Formula	Symmetry	Method	Result	expt.
Al3 Si2 Y3 Zn1	P-62m	r2SCAN	interband contribution to ε2 at 3 eV 18; interband contribution to ε2 at 5 eV 6.9	-
Al9 La1 Mn2	P6/mmm	r2SCAN	resistivity–mean free path product along the worst axis 47.2 ×10⁻¹⁶ Ω m²	-
S3 V1	P21/m	r²SCAN+rVV10 shifted to the HSE06 gap	calculated optical absorption onset relative to Eg 0.50 eV; direct absorption onset at α = 10 μm⁻¹ 2.78 eV; α at 589 nm (direct transitions only) 3.5 per μm; maximum theoretical PV efficiency for a 0.5-micrometer-thick absorber (direct absorption only) 16.1 %	-
Ga4 Se7 Si1	Pc	r²SCAN+rVV10	Bader partial charge averaged over Ga sites 1.06 e; Bader partial charge averaged over Si sites 0.89 e; Bader partial charge averaged over Se sites -0.73 e	-
Tb1 Te2 Tl1	R-3m	r²SCAN+rVV10	CBM effective mass 0.56 m_e	-
Co1 Ir1 Li4 O6	C2	r²SCAN+U	energy above the convex hull 24 meV per atom; crystallographic density Dx 6.02 g/cm³; formation energy with SOC -1.706 eV atom⁻¹	-
Al1 Ir1 Mn1 Pd1	I-4m2	r2SCAN	absorption cross section per unit volume of a small sphere in water from 400 to 700 nm 13 μm²/μm³; absorption cross section per unit volume of a small sphere in water from 700 to 1350 nm 3.3 μm²/μm³	-
As1 N1	Cm	r²SCAN+rVV10	mean Bader atomic volume of arsenic 28.0 Å³; mean Bader atomic volume of nitrogen 18.7 Å³	-
Ir3 La6 Ni1	P21/m	r2SCAN	Fermi-level density of states 0.66 per eV per atom	-
Ba1 H4 O6	P1	r²SCAN + spin-orbit coupling	spin splitting ΔEVB 8 meV; conduction-electron spin splitting 0.00 meV	-
K2GeSe2S	P-1	HSE06	calculated Eg^dir 3.06 eV; bandgap calculated with spin–orbit coupling (SOC) 2.99 eV	-
TlGdI4	P-1	r²SCAN+rVV10	cell volume per atom 39 Å³ per atom	-
Mg1 O6 Rh1 Y2	R3	r2SCAN	magnetic moment 0.0 μB per atom	-
In1 Ni6 Zn5	Immm	r2SCAN	N_3d(EF) of Ni in states/(eV·Ni atom) 0.34; N_3d(EF) of Zn in states/(eV·Zn atom) 0.010; N_5s(EF) of In in states/(eV·In atom) 0.048; N_5p(EF) of In in states/(eV·In atom) 0.35	-
C10H9ClCuN2O5	C2/m	HSE06	calculated E_gap 3.4 eV	-
CaFe2O4	Cmcm	r²SCAN+U shifted to the HSE06 gap	direct absorption onset at α = 1 μm⁻¹ 3.31 eV; calculated optical absorption onset relative to Eg 0.32 eV; direct absorption onset at α = 10 μm⁻¹ 3.66 eV; α at 589 nm (direct transitions only) 0.00 per μm; maximum theoretical PV efficiency for a 0.5-micrometer-thick absorber (direct absorption only) 1.9 %	-
Cl6 Li1 Ni1 Rb2	P-3m1	r²SCAN+U+rVV10	shortest Ni–Cl distance 2.34 Å; shortest Li–Cl distance 2.48 Å; shortest Rb–Cl distance 3.40 Å	-
Br2 F4 Ir1 K2	C2/m	r²SCAN shifted to the HSE06 gap	calculated optical absorption onset relative to Eg 0.15 eV; direct absorption onset at α = 10 μm⁻¹ 5.03 eV; α at 589 nm (direct transitions only) 0.69 per μm; maximum theoretical PV efficiency for a 0.5-micrometer-thick absorber (direct absorption only) 6.8 %	-
Nb3 O1	R-3c	r2SCAN	shortest Nb–O distance 2.17 Å	-
F5 K2 Na1 Nb1 O1	I4mm	HSE06	calculated E_gap 3.3 eV	-
HfZrTiPd4As4	Pm	r2SCAN	C44 57.8 GPa; C55 52.4 GPa; C66 69.9 GPa; C15 4.5 GPa; C25 -1.8 GPa; C35 6.1 GPa	-
Au4 In2 La1 Sc1	R-3m	r2SCAN	unscreened Drude plasma frequency ħω_p 4.57 eV; minimum principal-axis bare plasma energy ħω_p,min 4.39 eV; lowest bulk plasmon energy 11.46 eV; Q_LSP (−ε′/ε″) at 633 nm 0.84; percentage of solar radiation absorbed by an opaque slab 33 %; daylight transmittance of a 10 nm film 34 %	-
F6 Na2 Pu1 Rb1	R3	r2SCAN	shortest Na–F distance 2.23 Å; shortest Pu–F distance 2.29 Å; shortest Rb–F distance 2.73 Å	-
N1 O1 S2 Y3	C2/m	r2SCAN	Y 4d electron count per atom (filled states) 1.6; barycentre of the filled part of the Y 4d band referenced to the valence band edge Ev -2.82 eV; O 2p electron count per atom (filled states) 4.9; barycentre of the filled part of the O 2p band referenced to the valence band edge Ev -2.83 eV; N 2p electron count per atom (filled states) 4.1; barycentre of the filled part of the N 2p band referenced to the valence band edge Ev -0.89 eV	-
Fe4 Pt1 Ti5	P4/mmm	r2SCAN	spin contribution to the total magnetic moment with SOC 2.07 μB per formula unit	-
YRh4ZnAl2	P4/mmm	r2SCAN	ωp 3.82 eV; rms band velocity at the Fermi level 6.70 ×10⁵ m/s; ρ0 × λ 25.4 ×10⁻¹⁶ Ω m²; ωp,min 3.76 eV; largest principal value of ωp 3.95 eV; ρλ along the most favorable axis 24.1 ×10⁻¹⁶ Ω m²	-
Hg2 Rb1	Imma	r2SCAN	ωp 3.56 eV; rms band velocity at the Fermi level 5.54 ×10⁵ m/s; ρ0 × λ 22.6 ×10⁻¹⁶ Ω m²; ωp,min 3.16 eV; largest principal value of ωp 3.82 eV; ρλ along the most favorable axis 19.8 ×10⁻¹⁶ Ω m²	-
Cu1 Ga1 S4 Sn1	I-4	r2SCAN	size of the S NMR quadrupolar coupling CQ 21.2 MHz; maximum sulfur nuclear quadrupole resonance (NQR) frequency 11.7 MHz	-
ordered Ba0.5Ca0.5Mg3	Amm2	r2SCAN	electric field gradient Vzz at Ba 0.46 ×10²¹ V/m²; asymmetry parameter of the electric field gradient at Ba 0.53; size of the Ba NMR quadrupolar coupling CQ 2.60 MHz; maximum barium nuclear quadrupole resonance (NQR) frequency 1.36 MHz; electric field gradient Vzz at Ca -1.16 ×10²¹ V/m²; asymmetry parameter of the electric field gradient at Ca 0.29	-
C8H6ClNO4	P-1	r²SCAN+rVV10	CBM effective mass 5.50 m_e	-
2H-SnS2	P-3m1	GW (G₀W₀@r²SCAN)	calculated E_gap 2.6 eV	band gap = 2.1 eV (berndtite)
ordered PtSe0.5S1.5	C2/m	r²SCAN+rVV10 shifted to the HSE06 gap	refractive index at 589 nm normal to the bc plane 3.94; c-axis refractive index at 589 nm 4.84; n (E ∥ b, λ = 589 nm) 4.90	-